The (10-10) surface of HfOsAs (P-62m) (16.9 Å film) was studied in r2SCAN, where its surface energy per unit area equals 2.0 J m⁻². Within PBEsol, the (10-10) surface of MoIr3 (P63/mmc) (4.7 Å film) is found to have a surface energy per unit area of 3.2 J m⁻². The (001) facet of Ni2Co2Ru (C2/m) (film thickness 10.6 Å) was studied in HSE12s (remark: doubtful: it includes the strain energy of another functional's geometry), where its surface energy per unit area equals 1.5 J m⁻². Within PET-OMat-S (machine-learned potential), the (100) surface of CoAg3Cu2 (C2/m) (12.3 Å film) is found to have a surface energy per unit area of 1.1 J m⁻². The (110) facet of CeSi2 (I41/amd) (film thickness 8.6 Å) was studied in BEEF-vdW (remark: doubtful: it includes the strain energy of another functional's geometry), where its surface energy per unit area equals 1.1 J m⁻². Within r2SCAN, the (100) facet of Al2Ni2Sc (P4/nmm) (film thickness 7.6 Å) is found to have a surface energy per unit area of 1.7 J m⁻². Within LDA, the (110) surface of TaW2Mo (F-43m) (11.2 Å film) (remark: doubtful: it includes the strain energy of another functional's geometry) is found to have a surface energy per unit area of 3.5 J m⁻². Within PBEsol, the (100) surface of Ag5Zn2Ga4 (C2/m) (9.2 Å film) is found to have a surface energy per unit area of 1.1 J m⁻². Within mBEEF, the (001) surface of Na2AgCl3 (Immm) (11.7 Å film) (remark: doubtful: it includes the strain energy of another functional's geometry) is found to have a surface energy per unit area of 0.4 J m⁻². Within LDA, the (010) facet of ordered Hg0.5Zn0.5S0.5Se0.5 (Pm) (film thickness 18.1 Å) (remark: doubtful: it includes the strain energy of another functional's geometry) is found to have a surface energy per unit area of 0.4 J m⁻². Within EAM (force field), the (110) facet of CoFe2 (I4/mmm) (film thickness 5.9 Å) is found to have a surface energy per unit area of 1.7 J m⁻². Within r2SCAN+SOC, the (100) facet of Ir2Mo (Pnma) (film thickness 4.8 Å) (remark: doubtful: it includes the strain energy of another functional's geometry) is found to have a surface energy per unit area of 2.9 J m⁻². The (001) facet of Sn6Ru4Ce (I-42m) (film thickness 9.7 Å) was studied in r2SCAN, where its surface energy per unit area equals 1.5 J m⁻². Within PBEsol, the (010) facet of RuTi3 (Immm) (film thickness 13.3 Å) is found to have a surface energy per unit area of 2.3 J m⁻². The (010) facet of SnZnY2 (P21/m) (film thickness 8.4 Å) was studied in SOGGA (remark: doubtful: it includes the strain energy of another functional's geometry), where its surface energy per unit area equals 1.2 J m⁻². Within PET-MAD-S 1.6 (machine-learned potential), the (110) facet of Mg3Ba (Fm-3m) (film thickness 11.0 Å) is found to have a surface energy per unit area of 0.4 J m⁻². The (110) facet of AlMoTaTi (P4mm) (film thickness 6.9 Å) was studied in GAM (remark: doubtful: it includes the strain energy of another functional's geometry), where its surface energy per unit area equals 2.9 J m⁻². The (11-20) surface of PbCdSTe (R3m) (6.3 Å film) was studied in PBEsol, where its surface energy per unit area equals 0.3 J m⁻². The (10-10) facet of CoRh2 (P-3m1) (film thickness 9.1 Å) was studied in PET-OMat-S (machine-learned potential), where its surface energy per unit area equals 2.3 J m⁻². Within r2SCAN+SOC, the (10-10) facet of SnPd6Sb2 (P-62m) (film thickness 6.4 Å) is found to have a surface energy per unit area of 1.1 J m⁻². Within PET-OMat-S (machine-learned potential), the (100) surface of Sr2Ni3 (Immm) (8.4 Å film) is found to have a surface energy per unit area of 0.8 J m⁻². The (010) facet of CuBSe2 (Pna21) (film thickness 3.7 Å) was studied in PBEsol, where its surface energy per unit area equals 0.3 J m⁻². The (001) surface of Zr5S2 (C2/c) (15.9 Å film) was studied in MACE-MPA-0 (machine-learned potential), where its surface energy per unit area equals 1.4 J m⁻². Within MEAM (force field), the (110) facet of Ni3Fe2Mn (Amm2) (film thickness 7.4 Å) is found to have a surface energy per unit area of 2.1 J m⁻².